First-principles data

compound & system & functional & remark & result \\
\hline
a shorted capacitor of polar (Pca21) Hf0.5Zr0.5O2 (111) between Pt(111) electrodes & 6 cation planes thick, ordered alloy, fcc Pt strained to fit the film, abrupt single-domain model, polarization counted from cubic fluorite, with 1/2 O removed for each outermost cation at its top interface, polarized toward the top interface & r²SCAN+rVV10 & the same calculation in HSE06 missed its lab check; an electrode reconstructed & conduction-band offset from the electrode Fermi level (P away from the interface) 2.40 eV; n-type Schottky barrier with polarisation pointing towards the interface 2.17 eV; p-type Schottky barrier with polarisation pointing away from the interface 2.19 eV; p-type Schottky barrier with polarisation pointing towards the interface 2.42 eV \\
AlH(N(CH3)2)2 adsorbed on Al-terminated D023-ZrAl3(110) & - & detailed balance with unit sticking on r²SCAN+rVV10//rev-vdW-DF2 & the same calculation in rev-vdW-DF2 missed its lab check on binding energies & common logarithm of the desorption rate coefficient k$_{des}$ in s⁻¹ at 200 °C -14.6; common logarithm of the desorption rate coefficient k$_{des}$ in s⁻¹ at 300 °C -8.6; common logarithm of the desorption rate coefficient k$_{des}$ in s⁻¹ at 400 °C -4.5 \\